r2SCAN+rVV10 run on Sr3Fe2SnO9 (P-3, no. 147), neutral strontium vacancy (site 1 of 2), 45-atom supercell finished: density of states within about 0.4 eV of the Fermi level = 0.174 states/eV per atom, spin polarisation near the Fermi level = 39.30 %, net spin moment of the cell = 22 μB, largest spin moment on one atom = 3.100 μB
PBEsol run on Ir5ZnAl4 (P4/mmm, no. 123) finished: density of states within about 0.4 eV of the Fermi level = 0.162 states/eV per atom
r2SCAN-L run on Mg5Zn3 (P63/mcm) finished: density of states within about 0.4 eV of the Fermi level = 0.348 states/eV per atom
r2SCAN+rVV10 run on SrNiGe2 (R-3m, no. 166) finished: density of states within about 0.4 eV of the Fermi level = 0.323 states/eV per atom
N12-SX run on PdSeS (P3m1, no. 156) finished: density of states within about 0.4 eV of the Fermi level = 0.180 states/eV per atom
r2SCAN-L run on Ru2RhNi2Al5 (P4mm, no. 99) finished: density of states within about 0.4 eV of the Fermi level = 0.456 states/eV per atom
r2SCAN run on magnetite (ferrosoferric oxide), silicon substituting for oxygen, x_Si = 6.25% (remark: doubtful: the run may have ended in a false, metastable or unconverged electronic or spin state) finished: density of states within about 0.4 eV of the Fermi level = 0.512 states/eV per atom, spin polarisation near the Fermi level = -73.71 %, net spin moment of the cell = 52 μB, largest spin moment on one atom = 3.934 μB
HISS run on Y3Mn2Ge7 (Cmmm, no. 65) finished: density of states within about 0.4 eV of the Fermi level = 0.361 states/eV per atom
HSE06 run on La3Al2I2 (P-1, no. 2), neutral aluminum vacancy (9-fold site), 28-atom supercell finished: density of states within about 0.4 eV of the Fermi level = 0.566 states/eV per atom
HSE06 run on TiIr2Ga (I4/mmm) finished: density of states within about 0.4 eV of the Fermi level = 0.184 states/eV per atom
WC run on Hf3Ta2NbN6 (P3m1, no. 156), carbon substituting for nitrogen (site 4 of 6), 1/24 substitution finished: density of states within about 0.4 eV of the Fermi level = 0.292 states/eV per atom
PBEsol run on MnPd14Au (P4/mmm) finished: density of states within about 0.4 eV of the Fermi level = 1.417 states/eV per atom, spin polarisation near the Fermi level = 5.58 %, largest spin moment on one atom = 3.977 μB